Simulation summary

At the r2SCAN+rVV10 level, a loss peak (mostly the O-H stretch of weakly hydrogen-bonded OH bonded to two Zn) in the infrared difference spectrum (after less before, reacting groups only, field normal to the surface, 20 cm-1 line width) of the step O-HfCl3* + H2O → O-HfCl2(OH)* + HCl (earlier: HfCl4 binds at O-H and loses Cl as HCl) on amorphous InGaZnO4 with 6.9 OH/nm² (cell area 1.2 nm²) (remark: not checked against measurements; one small patch, and a learned potential made the glass; other bonds also changed, which the equation doesn't show; the product may have lower forms) shows an infrared intensity lost (per cell, as that of one line of the same height) of 16 km/mol.

According to r2SCAN+rVV10, a loss peak (mostly the O-H stretch of hydrogen-bonded OH bonded to two Hf) in the infrared difference spectrum (after less before, reacting groups only, field normal to the surface, 20 cm-1 line width) of the step N-H* + MoO2Cl2 → N-MoO2Cl* + HCl on aminated monoclinic HfO2(001) with 3.8 bridging NH2 and 3.8 bridging OH per square nanometre (cell area 1.1 nm²) (remark: not checked against measurements; the product may have lower forms) has an infrared intensity lost (per cell, as that of one line of the same height) of 4.7 km/mol.